Simulation summary

non-crystalline In-Zn oxide of metal composition In:Zn = 1:5, Zn atom (bonded to 3 O and 1 H; to 4 O without the defect; 1.72 Å from the defect) at an O vacancy holding one H (charge +1; as H on metal; the missing O was bonded to 1 In and 3 Zn; nearest metals Zn at 2.0 Å, Zn at 2.2 Å, In at 2.6 Å, Zn at 2.7 Å and Zn at 3.2 Å) | LAK on r2SCAN geometries (remark: such values missed their lab check; a learned potential made the glass) | ⁶⁷Zn NQCC (C_Q): 16.5 MHz
amorphous Ga-Zn oxide (Ga:Zn = 1:2), Zn atom (bonded to 4 O at 1.90 to 2.23 Å), defect-free, quenched sample 6 | LAK on r2SCAN geometries (remark: such values missed their lab check; a learned potential made the glass) | ⁶⁷Zn NQCC (C_Q): 38.3 MHz
non-crystalline In-Zn oxide of metal composition In:Zn = 1:3, Zn atom (bonded to 4 O at 1.92 to 2.00 Å), defect-free quenched configuration #5 | r2SCAN with semicore states (remark: such values missed their lab check; a learned potential made the glass) | ⁶⁷Zn NQCC (C_Q): -15.3 MHz
a-In–Ga–Zn–O with cation ratio In:Ga:Zn = 2:1:3, Zn atom (bonded to 4 O; 3.29 Å from the defect) at interstitial H (charge -1; as a hydroxyl; nearest metals Zn at 2.4 Å, Ga at 2.5 Å, Ga at 2.5 Å, Ga at 2.6 Å and Zn at 3.3 Å) | DFT (r2SCAN) (remark: such values missed their lab check; a learned potential made the glass; metals trap two of the electrons, and in HSE06 such forms are almost never as stable as charge +1; includes a lasting rearrangement of the glass) | ⁶⁷Zn NQCC (C_Q): 21.4 MHz | EFG asymmetry parameter η: 0.74
non-crystalline In-Zn oxide of metal composition In:Zn = 1:2, Zn atom (bonded to 4 O; 2.83 Å from the defect) at an O vacancy holding two H (charge +2; as one H on metal and a hydroxyl; the missing O was bonded to 1 In and 3 Zn; nearest metals Zn at 1.9 Å, Zn at 2.0 Å, In at 2.2 Å, Zn at 2.2 Å and Zn at 2.8 Å) | LAK on r2SCAN geometries (remark: such values missed their lab check; a learned potential made the glass) | ⁶⁷Zn NQCC (C_Q): 31.4 MHz